{"compound": "monoclinic HfO2", "space_group": "P21/c", "system": "interstitial Ag, net spin 0 μB at charge +3 and 1 μB at charge +2", "method": "HSE06 + one-dimensional multiphonon theory", "remark": "the host also self-traps holes; the repulsion is overstated; such values missed their lab check badly, and real capture can be far faster", "direct multiphonon capture cross-section at 300 K (hole capture at charge +2) [cm²]": 1.6e-19, "direct multiphonon capture cross-section at 150 K (hole capture at charge +2) [cm²]": 4.8e-21, "direct multiphonon capture cross-section at 450 K (hole capture at charge +2) [cm²]": 7.6e-19, "direct multiphonon capture coefficient at 300 K (hole capture at charge +2) [cm³/s]": 1.1e-12, "activation energy of the capture cross-section near 300 K (hole capture at charge +2) [eV]": 0.11}